HSE06 run on CaTeSe2 (space group P4mm), on the lattice of BaTeSe2 (remark: doubtful: the k-mesh, or the interpolation on it, may be too coarse) finished: density of electronic states g(E) within roughly 0.2 eV on either side of the Fermi level = 0.077 states/eV per atom
BLYP run on RuCo2Ni (space group Cm, monoclinic) finished: density of electronic states g(E) within roughly 0.2 eV on either side of the Fermi level = 1.444 states/eV per atom, mean Fermi velocity ⟨vF⟩ = 2.497 10⁵ m/s, spin polarization near EF = -7.17 %, largest on-site spin moment = 1.274 μB